Simulation summary

tetragonal Sc2BC2 (I4/mmm); AM05; electronic DOS in a window of about ±0.4 eV centered on the Fermi energy 0.367 states/eV per atom
monoclinic Ru2SnSeS2 (010) surface (Pc), 12.0-Å-thick slab; PBEsol; electron work function 4.39 eV
trigonal YScAlN3 (P3m1), neutral yttrium-on-scandium antisite defect (Y_Sc), supercell of 24 atoms; PBE; mean radial displacement of the defect's first coordination shell (positive outward) 0.063 Å; largest displacement magnitude among host-lattice atoms 0.084 Å
B27 TiSi, neutral silicon monovacancy (V_Si), 32-atom simulation cell, Ti-rich chemical potentials; r²SCAN; defect formation energy 1.27 eV
Rh2Al9, (001) slab, ca. 9 Å thick; PBEsol; electronic DOS in a window of about ±0.2 eV centered on the Fermi energy 0.392 states/eV per atom
trigonal LiAlS2 (11-20) surface (P3m1), 11.3-Å-thick slab; r²SCAN; CBM depth below vacuum 3.47 eV
rhombohedral TaWB2 (R-3m); PBE; electronic DOS in a window of about ±0.4 eV centered on the Fermi energy 0.339 states/eV per atom
cubic Ba2TiNbO6 (Fm-3m); PBE; enthalpy of formation -2.94 eV atom⁻¹
MoPt2-type VPt2 (Immm), (010) surface, 5.7 Å film; revPBE; electron work function 4.52 eV
monoclinic TiSnSe4 (P2/m), 2D form, 2-layer; rVV10; electronic DOS in a window of about ±0.2 eV centered on the Fermi energy 0.272 states/eV per atom
Pb4SSe3 (P4/mmm), (110) surface, 9.1 Å film; PBE; CBM depth below vacuum 3.57 eV
fluorite-type CoSi2 (110) surface (Fm-3m), 7.5-Å-thick slab; PW91; electronic DOS in a window of about ±0.2 eV centered on the Fermi energy 0.633 states/eV per atom